Simulation summary

1. Si(110):H (1 H per top Si), etch step (*Si)Si(OH)3 + H2O(g) → *SiH + Si(OH)4(g) (H2O breaking the last Si-Si back bond; once the site has reacted with 2 H2O), 1.25 nm² cell: HSE06-D3(BJ)//r2SCAN+rVV10 (remark: r2SCAN+rVV10 missed its lab check on barriers) activation barrier (from the adsorbed state) 1.16 eV, transition-state energy (relative to the separated reactants) 0.69 eV
2. amorphous InZnO_x (In/Zn = 2/1), Zn atom (neighbours O at 1.93, 1.99 and 2.04 Å; H at 1.62 Å; nearest metal Zn at 2.81 Å; 1.62 Å from the defect) at an O vacancy holding one H (charge +1; as H on metal; the missing O was bonded to 2 In and 2 Zn; nearest metals Zn at 1.8 Å, Zn at 2.0 Å, In at 2.1 Å, In at 3.0 Å and In at 3.7 Å): DFT-r2SCAN (remark: such values missed their lab check; a learned potential made the glass; includes a lasting rearrangement of the glass) quadrupole coupling C_Q of ⁶⁷Zn 34.9 MHz, field-gradient asymmetry η 0.48
3. HZO [Pc], complex of an Al substitutional on Zr and a Ta substitutional on Hf, an ordered alloy, in its lowest form at each charge: DFT-HSE06 (remark: the supercell may bias an open shell's anisotropy; not checked against measurements) change in formation energy at a hydrostatic volume change of -1.5% (charge -1, Fermi level at the valence band top) -108 meV, change in formation energy at a hydrostatic volume change of +1.5% (charge -1, Fermi level at the valence band top) 98 meV, change in formation energy at -2% biaxial strain in the (001) plane (charge -1, Fermi level at the valence band top) -324 meV, change in formation energy at -1% strain under uniaxial stress along [100] (charge -1, Fermi level at the valence band top) -51 meV, change in formation energy at +1% strain under uniaxial stress along [100] (charge -1, Fermi level at the valence band top) 38 meV
4. F_O in amorphous In-Ga-Zn-O (In:Ga:Zn = 2:1:1), mean over sites: DFT-HSE06 (remark: a learned potential made the glass; not checked against measurements) Fermi level, counted upwards from the conduction band minimum, at which the ion takes two electrons and parts into a neutral O vacancy and a distant ion (charge +1) 0.68 eV
5. AlI2* → AlI* + I* on D0₂₃-ZrAl3(110), Al-terminated: harmonic transition-state theory on r2SCAN+rVV10//rev-vdW-DF2 (remark: the same calculation in rev-vdW-DF2 missed its lab check on barriers) log10 of the forward rate constant in s⁻¹ (200 °C) 10.6, log10 of the forward rate constant in s⁻¹ (300 °C) 10.9, log10 of the forward rate constant in s⁻¹ (400 °C) 11.1, log10 of the backward rate constant in s⁻¹ (300 °C, per site at unit coverages) 10.9
6. amorphous InZnO_x (In/Zn = 1/1), Zn atom (bonded to 4 O at 1.98 to 2.09 Å), defect-free, quenched sample 6: LAK on r2SCAN geometries (remark: such values missed their lab check; a learned potential made the glass) quadrupole coupling C_Q of ⁶⁷Zn 25.8 MHz
7. CaO(100) at zero adsorbate coverage, ligand transfer O* + Hhfac → O-H* + hfac*, which hands hfac to a top Ca atom (originally bonded to 5 O), 1.37 nm² cell: ωB97M-V//r2SCAN+rVV10 (remark: not checked against measurements) reaction energy (from the separated reactants to the product) -3.14 eV
8. N vacancy near the interface of SiO2 on polar Al0.25Ga0.75N surfaces, 3.9 Å into the Al0.25Ga0.75N from interface 1, the metal face, (0001), of Al0.25Ga0.75N against SiO2, total charge +1, reaction: the N vacancy + H2 → 2 H on its cations: DFT-r2SCAN (remark: one path at one site in one model; the H2 is bound to the site; an end point may not be fully relaxed; the climb out of an intermediate well exceeds this barrier; more than one step, with one saddle converged; a doubtful saddle; no saddle lies above both ends; not checked against measurements) forward barrier 0.00 eV
9. a-In–Ga–Zn–O with cation ratio In:Ga:Zn = 1:1:4, Ga atom (bonded to 5 O and 1 H; to 5 O without the defect; 1.85 Å from the defect) at interstitial H (charge -1; as H on metal; nearest metals Zn at 1.8 Å, Ga at 1.8 Å, Zn at 2.2 Å, Zn at 2.5 Å and Zn at 2.7 Å): LAK on r2SCAN geometries (remark: such values missed their lab check; a learned potential made the glass; usually not the lowest form at this charge) quadrupole coupling C_Q of ⁷¹Ga -20.3 MHz
10. aluminum antimonide [F-43m], knocked-on antimony atom, bonded to 4 Al, 144-atom cell at 0 K, kicked along [-0.08 -1 -0.75], 33° from pointing at a bonded neighbour, on a line that passes 0.7 Å from the Sb atom 4.3 Å ahead, one trajectory after a recoil of 24.8 eV: r2SCAN molecular dynamics potential energy over the perfect crystal's (at 8.43 fs) 1.34 eV, potential energy over the perfect crystal's (at 10.27 fs) 1.97 eV, potential energy over the perfect crystal's (at 16.02 fs) 3.95 eV, potential energy over the perfect crystal's (at 24.36 fs) 4.70 eV, potential energy over the perfect crystal's (at 34.54 fs) 6.13 eV, potential energy over the perfect crystal's (at 50.97 fs) 11.87 eV
11. NbN/Al0.86Sc0.14N/NbN stack in short circuit ((0001)-oriented wurtzite film, Nb-terminated (111) electrodes), 8 cation planes thick, ordered alloy with zigzag chains of the rarer cation, rock-salt NbN strained to fit the film, abrupt single-domain model, planes counted from the interface that the polarization points away from: r2SCAN+rVV10 (remark: not checked against measurements) mean cation Bader charge in cation plane 7 2.32 e, mean cation Bader charge in cation plane 8 1.85 e
12. stibnite (antimony trisulfide), Ge substitutional on S, on the 4c site with 3 Sb neighbours at a mean 2.75 Å: G0W0 from r2SCAN + r2SCAN+rVV10 relaxation energies (remark: not converged with the cell's size; not checked against measurements) transition level above valence band (+2/0) 0.97 eV
13. Pd2Si [P-62m], C trapped at a vacancy of Si, the lowest of the inequivalent Si sites, C next to 6 Pd, including the vacancy's formation, C taken from diamond, removed Si referred to the pure element: PBEsol on rescaled r2SCAN geometries (remark: not checked against measurements) solution energy (without zero-point energy) 4.54 eV
14. ruthenium [P63/mmc], Mg_Ru-C_i pair, 96-site supercell, 3.29 Å apart, sharing 3 host neighbours, C beside 6 Ru: RPBE on rescaled r2SCAN geometries (remark: not checked against measurements; the interaction reaches far, so further shells and periodic images may matter) binding energy (positive if they attract) 0.220 eV
15. amorphous InGaO_x (In/Ga = 1/2), Ga atom (bonded to 6 O; 2.52 Å from the defect) at interstitial H (charge +1; as a hydroxyl; nearest metals Ga at 2.4 Å, Ga at 2.5 Å, In at 3.0 Å, Ga at 3.2 Å and Ga at 3.3 Å): DFT-r2SCAN (remark: such values missed their lab check; a learned potential made the glass; includes a lasting rearrangement of the glass) quadrupole coupling C_Q of ⁷¹Ga 12.3 MHz, field-gradient asymmetry η 0.48
16. Sn/Ag(100), single adatom at a close-packed step: transition-state theory on r2SCAN+rVV10 (remark: this method missed its lab check on barriers) rate per path of descending the step by a hop (25 °C) 6.5e-05 s⁻¹, rate per path of descending the step by a hop (100 °C) 0.14 s⁻¹, rate per path of descending the step by a hop (250 °C) 830 s⁻¹, rate per path of descending the step by a hop (400 °C) 100000 s⁻¹
17. N on O's site with added H near the interface of amorphous Al2O3 on β-Ga2O3(-201), 5.9 Å into the β-Ga2O3 from interface 1: HISS (remark: one site in one model; its depth differs with its charge; not checked against measurements) passivation reaction energy (negative if exothermic) exchanging atoms with H2 molecules (Fermi level at mid-gap of β-Ga2O3) -1.72 eV
18. N2H4* dissociation to 2 NH2* on the Mo(110) surface covered with 4.5 N(CH3)2 per nm², 1.12 nm² cell: rev-vdW-DF2 (remark: the barrier may be too high, as the path starts above the reactants' lowest state; the layer rearranges into a higher form than its reference, and a lower one may exist) N-N distance in the transition state (breaking bond) 1.81 Å, magnitude of the transition state's imaginary frequency (rigid slab) 582 cm-1, net Bader charge on the adsorbate in the transition state -0.27 e, zero-point correction to the forward barrier -0.09 eV
19. slab model of the orthorhombic Pca21 ZrO2 (011) surface (free-standing, 6 cation layers), polar axis c, with 1 × (OH⁻ added on the positive face and H⁺ added on the negative face) per 38 Å² cell: one-shot HSE06 on r2SCAN+rVV10 orbitals and geometries (remark: not checked against measurements; the bare film is only metastable) energy change from the bare film (per pair of charges put on the faces, taking up H2O, negative if favorable) -2.807 eV
20. the reaction AlH(EtCp)* → Al(EtCp)* + H* on Al-terminated Ni2Al3(10-11): optB88-vdW//rev-vdW-DF2 (remark: the same calculation in rev-vdW-DF2 missed its lab check) activation barrier from the adsorbed reactant 0.06 eV
21. TiAl [P4/mmm], L10 structure, in biaxial tension in (100), equal strains in the plane, free along its normal: DFT-r2SCAN (remark: run without spin, though a magnetic state lies lower at the highest stress) lowest phonon frequency (over a small supercell's wavevectors without the translations, negative if imaginary, at 9% biaxial strain) 2.60 THz
22. amorphous InGaO_x (In/Ga = 3/1), In atom (bonded to 5 O; 3.41 Å from the defect) at an O vacancy (charge 0; the missing O was bonded to 2 In and 1 Ga; nearest metals In at 1.9 Å, In at 2.1 Å, Ga at 2.1 Å, In at 3.4 Å and In at 3.5 Å): HSE06 on r2SCAN geometries (remark: such values missed their lab check, which had only other elements; a learned potential made the glass; it may ionize in a larger cell) quadrupole coupling C_Q of ¹¹⁵In 154 MHz
23. InS/SnSe2 bilayer with InS in the GaSe structure on top, antiparallel, AbC BaaB stacking, sites lettered from the bottom, anions in capitals, strained to a common lattice: rev-vdW-DF2 (remark: not checked against measurements) valence band maximum relative to the vacuum above -6.250 eV, conduction band minimum relative to the vacuum above -5.565 eV
24. gas-phase Sn(CH3)Cl3 + Al(CH3)3 ligand-exchange product complex before dissociation into Sn(CH3)2Cl2 and Al(CH3)2Cl, singlet: ωB97X-D3(BJ) entropy at 298 K and 1 bar relative to the separated reactants -163.2 J/(mol K), Cl-Al distance (additional bond between the two reactants) 2.38 Å, Cl-Al Mayer bond order (additional bond between the two reactants) 0.50, total Hirshfeld charge on the first reactant's atoms 0.00 e